First-principles data

adsorbate-free Si(100) with buckled Si-Si dimers in a p(2×2) arrangement, surface Si atom (bonded to 3 Si, and to C of the adsorbate; 0.2 Å below the adsorbate-free surface's top heavy atom) beside reacted AlMe2Cl (split into CH3AlCl (on Si) and CH3 (on Si)), coverage = 0.85/nm2 / r²SCAN+rVV10 (remark: other products may be lower) / shortest Si–Si bond length: 2.37 Å / upper end of the Si–Si bond-length range: 2.41 Å / Si(surface)-C(adsorbate) bond distance: 1.88 Å
clean (001) face of TiSi2 in the C54 structure, surface Si atom (bonded to 3 Si and 4 Ti, and to O of the adsorbate; level with the adsorbate-free surface's top heavy atom) beside intact adsorbed EtCOOH, coverage = 0.64/nm2 / r²SCAN+rVV10 (remark: the thin slab distorts; the surface is metastable, as it has a lower form; a bond of the surface opens) / shortest Si–Si bond length: 2.51 Å / upper end of the Si–Si bond-length range: 2.62 Å / smallest bonded Si–Ti distance: 2.58 Å / distance from Si to its farthest bonded Ti neighbor: 2.97 Å / Si(surface)-O(adsorbate) bond distance: 1.82 Å